{"formula": "6H-SiC", "sg": "P63mc", "case": "started as P63mc", "xc": "PBEsol", "relative energy E_rel (reference: R3m structure) [meV/atom]": -628.7}